Q: What does HSE06 give for a substitutional gold impurity at the silicon site (Au_{Si}) in β-Si3N4 (charge 0, spin 1/2, about C1 symmetry, nucleus: N with 3 Si at 1.78 to 1.81 Å, 3.15 Å from the atom with the most spin) (remark: the ground state is unsure)?
A: The isotropic ¹⁴N hyperfine coupling a is 3.87 MHz, the axial ¹⁴N hyperfine coupling b (A∥ = a + 2b) is 1.30 MHz, the quadrupole coupling eQVzz/h of ¹⁴N is -1.17 MHz, the field-gradient asymmetry η is 0.66, the net spin on the atom (in its Voronoi cell) is 0.022 electrons and the net s spin on the atom (in its PAW sphere) is 0.002 electrons.

Q: What does HSE06 give for a nitrogen vacancy defect (v_{N}) in aluminum nitride AlN (charge +2, spin 1/2, about C3v symmetry, nucleus: N with 4 Al at 1.83 to 1.92 Å, 1.83 Å from the atom with the most spin, mean of 6 alike)?
A: The isotropic ¹⁴N hyperfine coupling a is 3.46 MHz, the axial ¹⁴N hyperfine coupling b (A∥ = a + 2b) is 1.00 MHz, the quadrupole coupling eQVzz/h of ¹⁴N is 0.42 MHz, the field-gradient asymmetry η is 0.53, the net spin on the atom (in its Voronoi cell) is 0.019 electrons and the net s spin on the atom (in its PAW sphere) is 0.001 electrons.

Q: What does DD-PBE0 on HSE06 geometries give for a substitutional antimony impurity at the nitrogen site (Sb_{N}) in gallium nitride GaN (charge +2, spin 1, about C1 symmetry, nucleus: N with 4 Ga at 1.91 to 1.98 Å, 3.17 Å from the atom with the most spin) (remark: the ground state is unsure)?
A: The isotropic ¹⁴N hyperfine coupling a is 5.47 MHz, the axial ¹⁴N hyperfine coupling b (A∥ = a + 2b) is 2.47 MHz, the quadrupole coupling eQVzz/h of ¹⁴N is 0.72 MHz and the net spin on the atom (in its Voronoi cell) is 0.093 electrons.

Task: estimate the DD-PBE0 on HSE06 geometries result for the fluorine-vacancy pair (F_{O}–v_{Si}) in sinoite (Si2N2O) (charge -2, spin 1/2, about C1 symmetry, nucleus: N with 2 Si at 1.62 to 1.63 Å, 3.0 Å from the atom with the most spin).
Answer: isotropic ¹⁴N hyperfine coupling a 16.1 MHz, axial ¹⁴N hyperfine coupling b (A∥ = a + 2b) 2.60 MHz, quadrupole coupling eQVzz/h of ¹⁴N -1.14 MHz and net spin on the atom (in its Voronoi cell) 0.051 electrons